| compound | space group | theory | result |
|---|---|---|---|
| BaReF8 | P4/nmm | DFT-r2SCAN | calculated E_g (direct) 1.86 eV; calculated energy gap including spin-orbit interaction 1.79 eV |
| CaAg2Zn3 | P6/mmm | DFT-r2SCAN | volume 18.4 Å3/atom |
| MgAu2In | P2/m, #10 | DFT-r2SCAN | volume 18.8 Å3/atom |
| TaMoFe4 | F-43m, #216 | DFT-r2SCAN | DOS at E_F with SOC 0.56 per eV per atom |
| K2O2 | Cmce | DFT-r2SCAN | smallest oxygen–oxygen separation d_min 1.51 Å; distance between the nearest potassium and oxygen atoms 2.67 Å |
| MoNiRh | Imm2, #44 | DFT-r2SCAN | principal EFG component V_zz at the Mo site -1.67 ×10²¹ V/m²; Mo quadrupolar asymmetry parameter η_Q 0.83; magnitude of C_Q(Mo) 0.889 MHz; Mo NQR frequency ν_NQR (highest line) 0.242 MHz; principal EFG component V_zz at the Ni site 0.92 ×10²¹ V/m²; Ni quadrupolar asymmetry parameter η_Q 0.27 |
| K(NH3)2S | C2/c | r²SCAN+rVV10 | real part of the relative permittivity at 633 nm 1.4; ε_2 at 633 nm 0.10 |
| Cs2NaCl3 | Cmcm | r²SCAN + SOC | valence-band spin splitting 0.00 meV; valence-band spin-splitting coefficient α 0.00 eV Å; spin-orbit-induced spin splitting in the conduction band 0.00 meV; conduction-band spin-splitting constant α 0.00 eV Å |
| Ru2GaAl | P4/mmm, #123 | DFT-r2SCAN | interband part of Im ε(ω) at a photon energy of 0.5 eV 54; interband part of Im ε(ω) at a photon energy of 0.75 eV 12; interband part of Im ε(ω) at a photon energy of 1 eV 5.1; interband part of Im ε(ω) at a photon energy of 1.25 eV 2.8; interband part of Im ε(ω) at a photon energy of 1.5 eV 1.8; interband part of Im ε(ω) at a photon energy of 2 eV 2.9 |
| Ti6Ir5Ga | C2/m, #12 | DFT-r2SCAN | elastic constant C46 22.0 GPa |
| Pt2Te | C2/m, #12 | DFT-r2SCAN | average Bader charge of Pt -0.27 e; average Bader charge of Te 0.55 e |
| YMnFe | Imma, #74 | DFT-r2SCAN | largest local spin moment inside an integration sphere 3.65 Bohr magnetons; ΔE (lowest non-altermagnetic order minus lowest altermagnetic order) -61 meV per magnetic atom |
| Mg3Co7B2 | R-3m, #166 | DFT-r2SCAN | Drude plasma frequency 2.50 eV; rms Fermi velocity ⟨v_F²⟩^(1/2) 2.97 ×10⁵ m/s; resistivity–mean free path product (ρλ) 24.0 ×10⁻¹⁶ Ω m²; lowest free-carrier plasma energy 1.14 eV; largest intraband plasma frequency 2.96 eV; ρλ product along the best axis 17.2 ×10⁻¹⁶ Ω m² |
| Hf2Pt9Cu | P4/mmm | DFT-r2SCAN | distance between the nearest platinum and copper atoms 2.75 Å; smallest platinum–platinum separation d_min 2.75 Å; distance between the nearest hafnium and platinum atoms 2.77 Å |
| Ce2AlTaN5 | Cmc2_1, #36 | DFT-r2SCAN | ΔE_f -1.54 eV atom⁻¹ |
| La4CuAu3 | Pmm2, #25 | DFT-r2SCAN | average Bader charge of La 1.42 e; average Bader charge of Cu -1.09 e; average Bader charge of Au -1.53 e |
| Mg12PdCu6 | Im-3 | DFT-r2SCAN | CIE L* 93; CIELAB red-green coordinate a* -1; CIELAB b* 2; chroma C* 2 |
| ScCoSn | P-62m, #189 | DFT-r2SCAN | volume 17.5 Å3/atom |
| C18H17N3S2 | P2_1, #4 | r²SCAN+rVV10 | calculated E_g (direct) 2.53 eV |
| CsCrP2OS6 | C2, #5 | r²SCAN+rVV10 | distance between the nearest phosphorus and oxygen atoms 1.66 Å; distance between the nearest phosphorus and sulfur atoms 1.95 Å; distance between the nearest chromium and sulfur atoms 2.30 Å; distance between the nearest cesium and sulfur atoms 3.49 Å |
| Y3ScS6 | Pnnm | DFT-r2SCAN | distance between the nearest scandium and sulfur atoms 2.47 Å; distance between the nearest yttrium and sulfur atoms 2.71 Å |
| AgTeSe2 | P4/mmm | r²SCAN+rVV10 | average Bader charge of Ag 0.40 e; average Bader charge of Te 0.47 e; average Bader charge of Se -0.44 e |
| Ce2NpN4 | Pbam, #55 | DFT-r2SCAN | Ce local moment 0.63 Bohr magnetons; Np local moment 1.55 Bohr magnetons |
| V7Rh | I4/mmm, #139 | DFT-r2SCAN | B_0 214 GPa |
| RbYTe2O8 | C2/c, #15 | r²SCAN + SOC | SOC-corrected r2SCAN band gap 2.79 eV |
| KCrZrS4 | Pm, #6 | DFT-r2SCAN | hydrostatic pressure coefficient of the energy gap -54.4 meV/GPa; calculated band gap volume deformation potential 1.89 eV; calculated direct band gap deformation potential ∂E_g,dir/∂ln V 1.81 eV; fractional change in magnetic moment per fractional change in volume 0.16; inverse volume compressibility 34.8 GPa |
| Mg3PdPt2 | Cmmm, #65 | DFT-r2SCAN | mean Bader atomic volume of magnesium 5.2 Å3; mean Bader atomic volume of palladium 23.7 Å3; mean Bader atomic volume of platinum 26.9 Å3 |
| CsRbVSe3 | C2/m | r²SCAN+rVV10 | conduction-band effective mass 4.10 m_0 |
| LuNiPb | P-62m, #189 | DFT-r2SCAN | G 49.1 GPa; elastic modulus (E) 126 GPa; Poisson's ratio ν 0.28; calculated density 12.3 g/cm^3; inverse volume compressibility 97.0 GPa; universal anisotropy index A^U 0.93 |
| Ca5Pt4Au | P4/mmm, #123 | DFT-r2SCAN | distance between the nearest calcium and platinum atoms 2.98 Å; distance between the nearest calcium and gold atoms 3.14 Å |
| MgZn3S4 | Pm, #6 | DFT-r2SCAN | number of electrons in occupied 3d states per Zn atom 10; band center ε_3d − E_VBM of occupied Zn states -5.91 eV; number of electrons in occupied 3p states per S atom 5.3; band center ε_3p − E_VBM of occupied S states -2.24 eV |
| Y2InGe2 | P4/mbm, #127 | DFT-r2SCAN | unscreened Drude plasma energy 3.63 eV; smallest eigenvalue of the unscreened plasma frequency tensor 3.44 eV; lowest plasmon frequency 14.53 eV; localized surface plasmon resonance quality factor −ε_1/ε_2 at 633 nm 0.10; solar-weighted absorptance of an optically thick sample 44 %; VLT (10 nm film) 23 % |